DFT results

Nb3ZrC4 (R-3m) by DFT (PBEsol) => DOS near E_F (about ±0.2 eV) 0.326 states/eV per atom
SnSSe, sheet, +1.5% uniaxial strain in its plane, at right angles to a shortest lattice vector by DFT (PBE) => direction-averaged hole mass m_h (harmonic mean) 0.381 m₀, strain energy E_s 1.647 meV per atom, uniaxial membrane stress (negative in compression) 0.867 N/m